First-principles data

According to r2SCAN, a Zn atom (neighbours O at 1.96, 1.98 and 1.99 Å; H at 1.67 Å; nearest metal Zn at 2.96 Å; 1.67 Å from the defect) at interstitial H (charge -1; as H on metal; nearest metals Zn at 1.7 Å, Zn at 1.8 Å, Zn at 2.9 Å, Zn at 3.0 Å and Ga at 3.1 Å) in amorphous Ga-Zn oxide (Ga:Zn = 1:5) (remark: not checked against measurements; a learned potential made the glass; usually not the lowest form at this charge; without the cell's charged background, about 0.2 eV higher per unit of positive charge; with the core hole its sign may differ) has a Zn 1s BE shift (initial state only) vs. mean Zn BE of the defect-free film of 0.52 eV and an initial-state Zn 1s core-level binding energy shift relative to the same atom in the defect-free structure of 0.11 eV.